CB electrons in orthorhombic CuInZrS₃ in Cmcm was studied in HSE06+SOC, where its thermopower S with 1e+18 carriers/cm³ at 900 K equals -674 uV/K, its thermopower S with 1e+19 carriers/cm³ at 900 K equals -524 uV/K, its thermopower S with 1e+20 carriers/cm³ at 900 K equals -327 uV/K and its thermopower S with 1e+21 carriers/cm³ at 900 K equals -138 uV/K.

Within DFT-r2SCAN, trigonal PdZrF₆ in P3̄1c (T = 300 K) is found to have a median mean free path of heat carriers of 15 nm, a κ-weighted median phonon speed of 1.9 km/s and a median relaxation time τ of the heat carriers of 7.6 ps.

Within r²SCAN+SOC, holes in monoclinic Ag₂CdSiSe₃S in Cm (remark: The undoped crystal's own electrons and holes change the coefficient by 10 μV/K or more up to 10¹⁸ per cm³ at 900 K, and the second set's often at heavier doping and lower temperature too. Those values hang on the gap, and on giving electrons and holes the same relaxation time. r2SCAN usually makes a gap too narrow. HSE06 gives these bands a gap of 1.51 eV) is found to have a maximum PF/τ at room temperature of 8.4 ×10¹⁰ W/(m K² s), a maximum PF/τ at 600 K of 26 ×10¹⁰ W/(m K² s) and a maximum PF/τ at 900 K of 39 ×10¹⁰ W/(m K² s).

Within DFT-HSE06, O 1s core electrons in tetragonal BaSr₃Ti₄O₁₂ in I4mm is found to have a VBM-referenced binding energy (BE) of 526.41 eV.

Holes in CaZrO3 in R3c was studied in HSE06+SOC, where its thermopower S with 1e+18 carriers/cm³ at 900 K equals 907 uV/K, its thermopower S with 1e+19 carriers/cm³ at 900 K equals 709 uV/K, its thermopower S with 1e+20 carriers/cm³ at 900 K equals 511 uV/K and its thermopower S with 1e+21 carriers/cm³ at 900 K equals 313 uV/K.

Within r²SCAN+rVV10, MnH2C6O4S in C2/c is found to have a mean Mn on-site force constant of 150 N/m, a mean H on-site force constant of 226 N/m, a mean C on-site force constant of 762 N/m, a mean O on-site force constant of 404 N/m and a mean S on-site force constant of 339 N/m.

Within r²SCAN+SOC, holes in orthorhombic Na₃AgS₂ in Ibam is found to have a thermopower S with 1e+18 carriers/cm³ at 600 K of 741 uV/K, a thermopower S with 1e+19 carriers/cm³ at 600 K of 543 uV/K, a thermopower S with 1e+20 carriers/cm³ at 600 K of 346 uV/K and a thermopower S with 1e+21 carriers/cm³ at 600 K of 162 uV/K.

Within DFT-r2SCAN, rhombohedral LiDySe₂ in R3̄m is found to have a ν of the strongest IR band of 150 cm-1, an IR intensity of the most intense mode of 852 km/mol, a total infrared intensity of 1595 km/mol and a highest LO frequency of the IR-active modes of 314 cm-1.